{"formula": "SrLaY2Se4", "sg": "P2/m", "xc": "r²SCAN+rVV10", "G [GPa]": 41.1, "Young's modulus of elasticity [GPa]": 104, "negative ratio of transverse to axial strain": 0.26, "ρ [g cm⁻³]": 5.74, "K [GPa]": 73.0, "universal anisotropy index (5G_V/G_R + K_V/K_R − 6)": 1.9}